TiV4Mo [No. 65] by HSE06 hybrid DFT => computed band gap 0.0 eV
L12 TiPt3 [Pm-3m], (311) surface, 7.1 Å film by MEAM (force field) => surface energy 2.7 J/m2